DFT results

BaCuZn<sub>2</sub> [#160] / PET-OMat-S (machine-learned potential) / Hill shear modulus: 13.48 GPa / VRH Young's modulus: 36.33 GPa / elastic constant C<sub>11</sub>: 82.89 GPa / elastic constant C<sub>12</sub>: 36.52 GPa / elastic constant C<sub>13</sub>: 16.50 GPa / elastic constant C<sub>33</sub>: 61.73 GPa
RhPt<sub>5</sub>(1 1 0) surface [#123], thickness t = 5.8 Å / DFT (r2SCAN) / calculated energy gap: 0.00 eV